monoclinic TeSe3O8 (C2, #5) was studied in DFT (r2SCAN), where its volume equals 14.3 Å³/atom. monoclinic CoCu2Al4 (C2/m, #12) was studied in DFT (PBEsol), where its volume equals 13.2 Å³/atom. Xe (P63/mmc) (at 4 GPa) was studied in rVV10, where its volume equals 41.3 Å³/atom. hexagonal SrNiO3 (P63mc, #186) (-1.5% (11-20) biaxial strain) was studied in PET-OMat-S (machine-learned potential), where its volume equals 12.1 Å³/atom. Co4AgNi (P-6m2) was studied in DFT (r2SCAN), where its volume equals 11.9 Å³/atom. Within MACE-MPA-0 (machine-learned potential), orthorhombic SrPd5Ge2 (Immm, #71) is found to have a volume of 18.4 Å³/atom. Within DFT (PBEsol), hexagonal GdSH (P-6m2, #187) is found to have a volume of 15.0 Å³/atom. inverse Heusler Mn2CoGe (F-43m, #216) (uniaxial [110] strain of +1.2%) was studied in DFT (PBEsol) (remark: doubtful), where its volume equals 11.3 Å³/atom.